Computed values

compound	symmetry	system	functional	remark	result
Mg2Nb2O7	P-1	neutral Nb interstitial, 44-atom cell	PBEsol	-	total spin moment m$_{s}$ of the cell 1 μ_B; largest on-site spin moment 0.248 μ_B
Fe$_{2}$S$_{3}$	R$\bar{3}$c	-	SevenNet-0 (machine-learned potential)	doubtful: it relaxed to a cell whose proportions differ from the given one's by over 8%	E$_{f}$ -0.4 eV atom⁻¹
BeP2	C2/c	(001) surface, 11.2 Å film	PET-OMAD-S (machine-learned potential)	-	surface energy σ 1.5 J m-2
Co2FeIn	Immm	-	r2SCAN	-	incompressibility 164 GPa
K2HfTaO6	Fm-3m	Rb substituting for K, 1 in 8	r²SCAN+D3(BJ)-ATM	-	substitution energy 0.3 eV
Hg2Zn2STe3	Cm	neutral Zn vacancy (next to 4 Te), 32-atom cell	r2SCAN	-	mean outward displacement of first-shell atoms from the defect site -0.178 angstrom; largest displacement of a host atom 0.419 angstrom
MoWSe6	Amm2	-	HSE06	doubtful: it includes the strain energy of another functional's geometry	E$_{mix}$ (ref. MoSe$_{3}$ and WSe$_{3}$, both Cmcm) 1.738 meV per atom
FeRuScTa	F$\bar{4}$3m	-	r²SCAN-L	doubtful: it includes the strain energy of another functional's geometry	E$_{f}$ -0.4 eV atom⁻¹
AgCuIn$_{2}$S$_{3}$Te	Cm	-	PBEsol	-	V/N 24 Å³/atom
S$_{6}$Se$_{4}$Sn$_{3}$Ti$_{2}$	C2/m	free-standing 2D crystal, 2L	r²SCAN+D3(BJ)	-	calculated E$_{gap}$ 0.0 eV
Cd$_{3}$Se$_{2}$Te$_{3}$Zn$_{2}$(11$\bar{2}$0) surface	R3m	film thickness 4.4 Å	HSE06	-	VBM depth below vacuum 6.1 eV
Ga$_{4}$ScTi$_{2}$	I4/mmm	neutral antisite Ga on the Sc sublattice, 28-atom supercell, elemental reference states	MACE-MPA-0 (machine-learned potential)	-	defect formation energy 2.0 eV
O$_{4}$TaV	C2/m	-	r²SCAN+rVV10	-	largest on-site spin moment 1.558 μ_B
Al$_{2}$As$_{5}$Ga$_{4}$P	P1	neutral Al self-interstitial, 24 atoms per supercell	HSE06	-	calculated largest spacing between adjacent energy levels near the Fermi level 0.621 eV; calculated occupied-unoccupied gap 0.000 eV
Zr2CoNiPd2Ge3	Amm2	-	r2SCAN	-	average distance between Ni and its 10 nearest neighbours 2.673 angstrom
MgScIr4Ga2	P4/mmm	-	HSE03	-	N(E) within ~0.4 eV of E$_{F}$ 0.153 states/eV per atom; Hill shear modulus 112.9 GPa; E$_{VRH}$ 287.6 GPa; elastic tensor component C$_{11}$ 370.3 GPa; elastic tensor component C$_{12}$ 117.2 GPa; elastic tensor component C$_{13}$ 147.5 GPa
NbS$_{8}$TaVW	Pmm2	-	rVV10	doubtful	spin polarisation of the electronic states near the Fermi level -13.35 %
As$_{3}$Ga$_{6}$InSb$_{4}$	Imm2	neutral vacant Sb site (site 4 of 4), 28 atoms per supercell	AM05	-	calculated occupied-unoccupied gap 0.000 eV
Ca$_{2}$InPd	P4/mmm	-	r²SCAN+SOC	-	N(E) within ~0.4 eV of E$_{F}$ 0.494 states/eV per atom
MAX-phase CGaTi$_{2}$	-	Ir replacing Ga, 1 in every 8 substituted	PBEsol	-	N(E) within ~0.4 eV of E$_{F}$ 0.498 states/eV per atom
Al$_{2}$IrTi	-	film, in (100) orientation,, approximately 8 Å thick, with Si on the outermost Al sites	PBEsol	-	mean NN distance 2.482 angstrom; thickness t measured between outermost atomic centres 6.157 angstrom; distance from a substituted site to the nearest host atom in the film 2.392 angstrom
CaO$_{2}$(010) surface	Pna2$_{1}$	film thickness 7.2 Å	PBEsol	-	calculated E$_{gap}$ 2.7 eV
CaCoGa$_{4}$(001) surface	Pmma	film thickness 13.5 Å	HSE06	-	calculated E$_{gap}$ 0.0 eV
Co$_{3}$La$_{2}$NiSi$_{4}$	C222	Zn replacing Co (site 1 of 3), 1 in every 9 substituted	HISS	doubtful	total spin moment m$_{s}$ of the cell 14.46 μ_B
MgCu2SiS4	Pmn21	Pb substituting for Cu, 1 in 8	r2SCAN	-	lattice parameter along the a axis 7.485 angstrom; cell parameter along the b axis 6.586 angstrom; c-axis length 6.311 angstrom; avg. dopant–NN distance (4 neighbors) 2.820 angstrom; lattice volume change on a per-atom basis 4.344 %
HHfITe	R3m	neutral vacant I site, 28-atom supercell, elemental reference states	r²SCAN+D3(BJ)	-	defect formation energy 3.0 eV
CoFe$_{2}$Ga	P4/mmm	-	r2SCAN	-	N(E) within ~0.4 eV of E$_{F}$ 0.512 states/eV per atom; spin polarisation of the electronic states near the Fermi level -30.88 %; largest on-site spin moment 2.781 μ_B
Sc5SiSe5	C2/m	-	PBEsol	-	E$_{f}$ -1.6 eV atom⁻¹
PbSeSn$_{4}$Te$_{4}$	I4/mmm	-	r2SCAN	-	E$_{f}$ -0.3 eV atom⁻¹
GeTe$_{2}$Y$_{3}$	P$\bar{3}$m1	-	LDA	doubtful: it includes the strain energy of another functional's geometry	E$_{f}$ -1.3 eV atom⁻¹
CoFe$_{3}$Mn(100) surface	Imm2	film thickness 4.8 Å	PET-OMat-S (machine-learned potential)	doubtful: the cells may differ in a second way, such as a distortion that only some of them made, so their differences needn't come from the stated change	surface energy σ 2.6 J m-2
Ag$_{6}$O$_{8}$SSi	I4$_{1}$/amd	-	TM	-	calculated largest spacing between adjacent energy levels near the Fermi level 0.902 eV